Computed values

According to RPBE, an isolated Mg adatom at the B-type step (triangular microfacet) on Ag(111) (remark: the same calculation in r2SCAN+rVV10 missed its lab check on barriers) has a hopping activation energy on the upper side of the step, on the terrace of 0.029 eV, an energy barrier for hops parallel to the step, at its lower edge of 0.175 eV, a barrier for adatom descent by rolling over the step edge, from the upper-edge site of 0.255 eV, an E$_{ES}$ (hopping), descent saddle relative to terrace saddle of 0.218 eV, a descent saddle-point energy for the exchange mechanism, relative to the upper-edge adsorption site of 0.067 eV and a saddle-point energy for step descent by exchange relative to the terrace-diffusion saddle point of 0.030 eV. At the RPBE level, a single Pt adatom at a type-A step edge (square microfacet) of Al(111) (remark: the same calculation in r2SCAN+rVV10 missed its lab check on barriers; the adatom is metastable, as it's lower once it enters or rearranges the surface; it may sink or react before it hops) shows a hopping activation energy on the upper side of the step, on the terrace of 0.122 eV and an energy barrier for hops parallel to the step, at its lower edge of 0.648 eV. At the RPBE level, a single Pd adatom at a B step (with a triangular microfacet) of Hf(0001) (remark: the same calculation in r2SCAN+rVV10 missed its lab check on barriers) shows a hopping activation energy on the upper side of the step, on the terrace of 0.235 eV, a descent saddle-point energy for the exchange mechanism, relative to the upper-edge adsorption site of 0.826 eV and a saddle-point energy for step descent by exchange relative to the terrace-diffusion saddle point of 0.576 eV. At the RPBE level, a single Cu adatom at a B-type step on Cu(111) with 50% Ru in the edge row, at every other site (remark: the same calculation in r2SCAN+rVV10 missed its lab check on barriers; the added element's arrangement is assumed) shows a hopping activation energy on the upper side of the step, on the terrace of 0.061 eV and an E$_{ES}$ (hopping), descent saddle relative to terrace saddle of -0.005 eV. According to r2SCAN+rVV10, a single Hf adatom at an A step (with a square microfacet) of Co(0001) (remark: this method missed its lab check on barriers) has a hopping activation energy on the upper side of the step, on the terrace of 0.139 eV, an energy barrier for hops parallel to the step, at its lower edge of 0.107 eV, a barrier for adatom descent by rolling over the step edge, from the upper-edge site of 0.971 eV, an E$_{ES}$ (hopping), descent saddle relative to terrace saddle of 1.333 eV, a descent saddle-point energy for the exchange mechanism, relative to the upper-edge adsorption site of 0.225 eV and a saddle-point energy for step descent by exchange relative to the terrace-diffusion saddle point of 0.587 eV. At the DFT (PBEsol) level, an isolated Co adatom at the B-type step (triangular microfacet) on Au(111) (remark: the same calculation in r2SCAN+rVV10 missed its lab check on barriers) shows a hopping activation energy on the upper side of the step, on the terrace of 0.099 eV, an energy barrier for hops parallel to the step, at its lower edge of 0.347 eV, a barrier for adatom descent by rolling over the step edge, from the upper-edge site of 0.535 eV, an E$_{ES}$ (hopping), descent saddle relative to terrace saddle of 0.336 eV, a descent saddle-point energy for the exchange mechanism, relative to the upper-edge adsorption site of 0.101 eV and a saddle-point energy for step descent by exchange relative to the terrace-diffusion saddle point of -0.098 eV. According to r2SCAN+rVV10, a single Al adatom at a type-A step edge (square microfacet) of Ir(111) (remark: this method missed its lab check on barriers) has a hopping activation energy on the upper side of the step, on the terrace of 0.266 eV, an energy barrier for hops parallel to the step, at its lower edge of 0.858 eV, a barrier for adatom descent by rolling over the step edge, from the upper-edge site of 0.223 eV, an E$_{ES}$ (hopping), descent saddle relative to terrace saddle of 0.020 eV, a descent saddle-point energy for the exchange mechanism, relative to the upper-edge adsorption site of 0.616 eV and a saddle-point energy for step descent by exchange relative to the terrace-diffusion saddle point of 0.414 eV. According to DFT (PBEsol), a single Sb adatom at a type-A step edge (square microfacet) of Os(0001) (remark: the same calculation in r2SCAN+rVV10 missed its lab check on barriers) has a hopping activation energy on the upper side of the step, on the terrace of 0.226 eV, an energy barrier for hops parallel to the step, at its lower edge of 0.715 eV, a barrier for adatom descent by rolling over the step edge, from the upper-edge site of 0.207 eV and an E$_{ES}$ (hopping), descent saddle relative to terrace saddle of -0.066 eV. According to DFT (PBEsol), a lone vanadium adatom at a close-packed V(110) step (remark: the same calculation in r2SCAN+rVV10 missed its lab check on barriers; functionals disagree on its spin) has a hopping activation energy on the upper side of the step, on the terrace of 0.108 eV, an energy barrier for hops parallel to the step, at its lower edge of 0.191 eV, a barrier for adatom descent by rolling over the step edge, from the upper-edge site of 1.233 eV, an E$_{ES}$ (hopping), descent saddle relative to terrace saddle of 1.078 eV, a descent saddle-point energy for the exchange mechanism, relative to the upper-edge adsorption site of 0.224 eV and a saddle-point energy for step descent by exchange relative to the terrace-diffusion saddle point of 0.070 eV. At the r2SCAN+rVV10 level, a single Ni adatom at a type-A step edge (square microfacet) of Pd(111) (remark: this method missed its lab check on barriers; the slab's magnetism may be an artefact) shows a hopping activation energy on the upper side of the step, on the terrace of 0.159 eV, an energy barrier for hops parallel to the step, at its lower edge of 0.498 eV, a barrier for adatom descent by rolling over the step edge, from the upper-edge site of 0.668 eV, an E$_{ES}$ (hopping), descent saddle relative to terrace saddle of 0.607 eV, a descent saddle-point energy for the exchange mechanism, relative to the upper-edge adsorption site of 0.304 eV and a saddle-point energy for step descent by exchange relative to the terrace-diffusion saddle point of 0.243 eV. At the RPBE level, an isolated Pd adatom at the B-type step (triangular microfacet) on Ti(0001) (remark: the same calculation in r2SCAN+rVV10 missed its lab check on barriers) shows a hopping activation energy on the upper side of the step, on the terrace of 0.139 eV, an energy barrier for hops parallel to the step, at its lower edge of 0.117 eV, a barrier for adatom descent by rolling over the step edge, from the upper-edge site of 1.133 eV, an E$_{ES}$ (hopping), descent saddle relative to terrace saddle of 0.944 eV, a descent saddle-point energy for the exchange mechanism, relative to the upper-edge adsorption site of 0.453 eV and a saddle-point energy for step descent by exchange relative to the terrace-diffusion saddle point of 0.264 eV. At the r2SCAN+rVV10 level, an isolated Au adatom at the B-type step (triangular microfacet) on Mg(0001) (remark: this method missed its lab check on barriers; the adatom is metastable, as it's lower once it enters or rearranges the surface) shows a hopping activation energy on the upper side of the step, on the terrace of 0.048 eV, an energy barrier for hops parallel to the step, at its lower edge of 0.335 eV, a barrier for adatom descent by rolling over the step edge, from the upper-edge site of 0.372 eV, an E$_{ES}$ (hopping), descent saddle relative to terrace saddle of 0.218 eV, a descent saddle-point energy for the exchange mechanism, relative to the upper-edge adsorption site of 0.019 eV and a saddle-point energy for step descent by exchange relative to the terrace-diffusion saddle point of -0.135 eV. According to r2SCAN+rVV10, a lone Hf adatom at a step of Rh(100) whose edge runs along a close-packed row (remark: this method missed its lab check on barriers; the program warned about an electronic state; the slab's magnetism may be an artefact) has a hopping activation energy on the upper side of the step, on the terrace of 1.022 eV, an energy barrier for hops parallel to the step, at its lower edge of 0.658 eV, a barrier for adatom descent by rolling over the step edge, from the upper-edge site of 1.764 eV, an E$_{ES}$ (hopping), descent saddle relative to terrace saddle of 1.011 eV, a descent saddle-point energy for the exchange mechanism, relative to the upper-edge adsorption site of 0.924 eV and a saddle-point energy for step descent by exchange relative to the terrace-diffusion saddle point of 0.171 eV. According to RPBE, a single Ag adatom at a B step (with a triangular microfacet) of Pt(111) (remark: the same calculation in r2SCAN+rVV10 missed its lab check on barriers; the program warned about an electronic state) has a hopping activation energy on the upper side of the step, on the terrace of 0.089 eV, an energy barrier for hops parallel to the step, at its lower edge of 0.229 eV, a barrier for adatom descent by rolling over the step edge, from the upper-edge site of 0.254 eV and an E$_{ES}$ (hopping), descent saddle relative to terrace saddle of 0.149 eV. At the r2SCAN+rVV10 level, an isolated Sn adatom at the B-type step (triangular microfacet) on Ru(0001) (remark: this method missed its lab check on barriers; the program warned about an electronic state; the slab's magnetism may be an artefact) shows a hopping activation energy on the upper side of the step, on the terrace of 0.139 eV, a barrier for adatom descent by rolling over the step edge, from the upper-edge site of 0.537 eV, an E$_{ES}$ (hopping), descent saddle relative to terrace saddle of 0.553 eV, a descent saddle-point energy for the exchange mechanism, relative to the upper-edge adsorption site of 0.689 eV and a saddle-point energy for step descent by exchange relative to the terrace-diffusion saddle point of 0.705 eV. According to r2SCAN+rVV10, a single Ru adatom at a close-packed step of Ni(100) (remark: this method missed its lab check on barriers; the adatom is metastable, as it's lower once it enters or rearranges the surface) has a hopping activation energy on the upper side of the step, on the terrace of 0.852 eV, an energy barrier for hops parallel to the step, at its lower edge of 0.489 eV, a barrier for adatom descent by rolling over the step edge, from the upper-edge site of 1.449 eV, an E$_{ES}$ (hopping), descent saddle relative to terrace saddle of 0.805 eV, a descent saddle-point energy for the exchange mechanism, relative to the upper-edge adsorption site of 0.737 eV and a saddle-point energy for step descent by exchange relative to the terrace-diffusion saddle point of 0.093 eV.